Computed values

P$_{S}$ (site 5 of 5) in trigonal MgZn$_7$S$_5$Se$_3$ in P3m1 (1 in 15) was studied in r2SCAN (remark: doubtful), where its cell spin magnetic moment equals 0.428 μB and its highest spin moment of any atom equals 0.085 μB.

B$_{N}$ (site 2 of 2) in hexagonal Ta$_5$CN$_4$ in P$\bar{6}$m2 (1 in 16) was studied in rev-vdW-DF2 (remark: doubtful: it includes the strain energy of another functional's geometry), where its ΔE$_{sub}$ equals 3.48 eV.

Si$_{Al}$ in tetragonal Ni$_2$AlO$_4$ in I4$_1$/amd (1 in 4) was studied in r2SCAN+rVV10, where its density of electronic states g(E) within roughly 0.4 eV on either side of the Fermi level equals 0.399 states/eV per atom, its spin polarisation near the Fermi level equals 76.65 %, its cell spin magnetic moment equals 13 μB and its highest spin moment of any atom equals 1.454 μB.

Within PBEsol, tetragonal AlZrTaO$_6$ in P4$_2$nm is found to have a m$_e$* of 1.10 m₀.